Computed values

formula	space group	case	functional	remark	result
Hf3In	Pm-3n	-	r2SCAN meta-GGA	without LO-TO splitting	highest phonon wavenumber at q = 0 (without LO–TO splitting) 212 cm-1
In3Ga	No. 139	-	optB88-vdW	-	formation energy 0.03 eV/atom
AgBa2TlI6	No. 146	-	r2SCAN meta-GGA	-	theoretical density 4.770 g/cm^3; mean nearest-neighbour distance 3.202 Å; lattice parameter a 8.451 Å; lattice constant c 22.76 Å; mean distance between the silver site and the 6 closest atoms 3.107 Å
W3Mo3Ru2	No. 115	-	PET-OMat-S (machine-learned potential)	-	B_0 263 GPa
MnAg2	P4/nmm	on the lattice of TiAg2	GGA-PBEsol	-	mean nearest-neighbour distance 2.778 Å; mean distance between the manganese site and the 12 closest atoms 2.781 Å
EuLaPd2Sb2	No. 164	-	PBEsol+U	-	calculated E_gap 0.00 eV
Ba6SrCa2Zn3	No. 35	-	WC	doubtful: it includes the strain energy of another functional's geometry	formation energy -0.05 eV/atom
perovskite KMgF3	Pm-3m	+3.38% shear strain between [001] and [110]	r2SCAN meta-GGA	-	mean nearest-neighbour distance 2.143 Å; smallest first-neighbour distance of magnesium 1.985 Å; longest Mg bond length in the first coordination shell 1.986 Å
PtNi3Al4	No. 229	-	rMS-RPBEl	-	volume 12.7 Å^3/atom
Sc3ZnO	No. 221	-	SevenNet-l3i5 (machine-learned potential)	without LO-TO splitting	highest phonon wavenumber at q = 0 (without LO–TO splitting) 350 cm-1
SnPbGe2	No. 26	-	PBEsol+SOC	-	calculated E_gap 0.00 eV
BeHgGeTe4	No. 82	-	GGA-PBEsol	-	minimum optical phonon frequency ω_min at the Γ point (imaginary modes negative) 44.57 cm-1